DFT results

* OSb2Sr4 (I4mm), (001)-plane biaxial strain: +2.4%: GGA-PBEsol cell volume per atom 30.6 Å³/atom
* CuW3 (Pm-3n): r2SCAN meta-GGA D(E) averaged from about 0.2 eV below to about 0.2 eV above E_F 0.727 states/eV per atom
* HfPd10Ta (C2/m): PET-MAD-S 1.6 (machine-learned potential) transverse acoustic velocity v_T in polycrystalline form 2.277 km s⁻¹, Debye temperature from elastic constants 304.8 K
* AgBaGaZn2 (Imm2), at 4 GPa: PET-OMAD-S (machine-learned potential) cell volume per atom 20.5 Å³/atom
* Lu2In3Ga3N8 (P3m1): GGA-PBEsol hole effective mass (harmonic mean over directions) 0.365 m_0, Hill-averaged shear modulus G_H 55.26 GPa, Young's modulus E in the Hill approximation 147.1 GPa, elastic stiffness c11 226.2 GPa, elastic stiffness c12 100.2 GPa
* CrV3W2 (Amm2): GGA-PBEsol ΔH_f -0.06 eV per atom
* Mg2SSe (P3m1), SL with (m, n) = (2, 2): PET-OMAD-S (machine-learned potential) cell volume per atom 24.3 Å³/atom
* Ga3SiCN3 (Pm): RS-DDH theoretical VBM–CBM gap 3.97 eV
* LaScNi2Sn2 (P-3m1), at 1 GPa: HSE06 hybrid DFT theoretical VBM–CBM gap 0.00 eV
* AsSSn2 (R-3m): SevenNet-0 (machine-learned potential) incompressibility 44 GPa
* NaAuSe2 (C2/m): HSE06 hybrid DFT D(E) averaged from about 0.2 eV below to about 0.2 eV above E_F 0.090 states/eV per atom
* AuRhSe2 (R-3m): DFT-LDA (remark: doubtful: the gap is so narrow that the bands may be crossed or inverted) theoretical lowest direct bandgap 0.815 eV
* Ga2SiTe (I-42d): TM theoretical lowest direct bandgap 0.921 eV
* TaGe2 (tantalum digermanide) (Fddd): MGGAC theoretical VBM–CBM gap 0.00 eV [experiment: TaGe2 (C40, P6222): band gap = 0 eV (a metal, no gap)]
* Ge4P4Ru (P1), (001)-plane biaxial strain: +1.5%: vdW-DF3-opt2 cell volume per atom 18.6 Å³/atom
* Al2Ca3GaO14Si2Ta (C2): GGA-PBEsol theoretical VBM–CBM gap 4.44 eV
* AlHPRb (P63mc): r2SCAN meta-GGA cell volume per atom 21.7 Å³/atom
* Br6InRb2Sc (R-3): GGA-PBEsol mean clamped-ion dielectric constant 3.956, n_avg (long-wavelength limit, mean over directions) 1.989
* MgO2Sn (I4mm), (100)-plane biaxial strain: +0.5%: DFT-LDA (remark: without LO-TO splitting) highest optical phonon frequency at Γ 593 cm-1
* CHf2N2Nb (I4/mmm): DFT-LDA D(E) averaged from about 0.2 eV below to about 0.2 eV above E_F 0.284 states/eV per atom
* Hf3TiC4 (Pm-3m): HSE06 hybrid DFT Hill-averaged Poisson ratio 0.183, speed of sound (longitudinal, polycrystalline) 6.859 km s⁻¹, transverse acoustic velocity v_T in polycrystalline form 4.273 km s⁻¹, Debye temperature from elastic constants 613.4 K
* SeSi2TeZr2 (P4mm): GGA-PBEsol lowest optical phonon frequency at Γ (imaginary shown as negative) 93.44 cm-1
* K4SeSO6 (P3m1): SevenNet-0 (machine-learned potential) ΔH_f -1.64 eV per atom
* AuCuGeS4Zn (I-4): HSE06 hybrid DFT cell volume per atom 20.1 Å³/atom